Calculated properties

Within PBEsol (partly with r2SCAN force constants) + T-matrix and Boltzmann transport, Ti on C's site in 4H-SiC (space group P63mc) (4H polytype, hexagonal (h) C site, charge +2, Ti relaxed off the site, like an interstitial beside a vacancy, no free-carrier scattering, 1e20 defects/cm³) (remark: the same calculation in r2SCAN missed its lab check on dopants that give free carriers; from a small supercell, whose images affect the defect strongly) is found to have an average phonon-defect relaxation rate 1/τ at 2 THz, mass mismatch only of 0.15 ns⁻¹, an average phonon-defect relaxation rate 1/τ at 3 THz, mass mismatch only of 0.85 ns⁻¹, an average phonon-defect relaxation rate 1/τ at 4 THz, mass mismatch only of 3.4 ns⁻¹, an average phonon-defect relaxation rate 1/τ at 6 THz, mass mismatch only of 40 ns⁻¹, an average phonon-defect relaxation rate 1/τ at 8 THz, mass mismatch only of 86 ns⁻¹ and an average phonon-defect relaxation rate 1/τ at 12 THz, mass mismatch only of 40 ns⁻¹.